DFT results

Crystal; Space group; System; Theory; Remark; Result
RuRh2; P-3m1; -; MGGAC; -; density of states within about 0.4 eV of the Fermi level 1.103 states/eV per atom
MgLaIrGe2; -; (100) film, about 12 Å thick; HISS; -; work function 3.6 eV
NbW6Mo5; Immm; -; HISS; -; density of states within about 0.4 eV of the Fermi level 0.321 states/eV per atom
MgBe2P2; P-3m1; (11-20) face, 12.7 Å film; HSE; -; theoretical smallest direct gap 1.676 eV
Ba2Ta2O7; Cmcm; neutral Ba monovacancy (V_Ba) (12-fold site), 44-atom cell; MGGAC; -; "net spin moment of the cell 1.971 μB; largest spin moment on one atom 0.144 μB"
In7P6Sb; R3m; neutral P interstitial, 42-atom cell, from the pure elements; GGA-PBEsol; -; formation energy 1.8 eV
MgCd3Zn2Te5Se; Cm; -; MACE-MPA-0 (machine-learned potential); -; bulk modulus 38 GPa
LaPdGe2; -; (001) film, about 9 Å thick, with Lu for the outermost La; OFR2; -; theoretical band gap 0.0 eV
ZrPtSe2Te2; P-3m1; neutral Te interstitial, 24-atom cell; r²SCAN-L; -; density of states within about 0.4 eV of the Fermi level 0.380 states/eV per atom
Zr6Al2P; P-62m; -; HSE; -; density of states within about 0.2 eV of the Fermi level 0.617 states/eV per atom
Sc2AsS; R-3m; (11-20) face, 3.7 Å film; HSE; doubtful: it includes the strain energy of another functional's geometry; surface energy 1.1 J/m2
ZrAuZn2; -; (110) film, about 9 Å thick; v2-sregTM; -; work function 4.4 eV
Zr5NbCN5; P4/mmm; Sb replacing Nb (Sb_Nb), 1 in 4; HSE; -; density of states within about 0.4 eV of the Fermi level 0.221 states/eV per atom
Co4NiCu2; R3m; (11-20) face, 6.1 Å film; r²SCAN+rVV10; -; theoretical band gap 0.0 eV
K4NaLiB2P4; Cm; -; DFT-LDA; -; formation energy -0.4 eV/atom
CaCrF6; R-3; Bi substituting for Ca, 1 in 4; r²SCAN; doubtful; theoretical widest gap near the Fermi level 1.555 eV
CuAlTe2 (copper aluminium ditelluride); -; neutral Al monovacancy (V_Al) in a sheet, 36-atom cell; r²SCAN; -; work function 4.9 eV
Zr6PdSe2; -; (10-10) film, about 13 Å thick (on the ordered crystal's own axes), with Ti for the outermost Zr; r²SCAN; -; magnetic moment 0.2 μB/atom
Ti2Al5; I4/mmm; Ta replacing Ti (Ta_Ti), 1 in 10; v2-sregTM; -; density of states within about 0.4 eV of the Fermi level 0.674 states/eV per atom
MoGeSi; P4/nmm; (100) surface, 8.5 Å film; GGA-PBEsol; -; surface energy 2.3 J/m2
MnNiCd6; P4/mmm; -; DFT-LDA; -; magnetic moment 0.4 μB/atom
NiAu2Sn4; C2/m; (001) face, 11.5 Å film; r²SCAN; -; work function 4.6 eV
RbNa2NiO2; I4/mmm; (100) surface, 4.6 Å film; GGA-PBEsol; -; work function 1.8 eV
Pt2NiCu9; P-3m1; Fe replacing Pt (Fe_Pt), 1 in 6; HSE; -; "density of states within about 0.4 eV of the Fermi level 0.261 states/eV per atom; spin polarisation near the Fermi level -12.30 %; net spin moment of the cell 4.318 μB; largest spin moment on one atom 3.580 μB"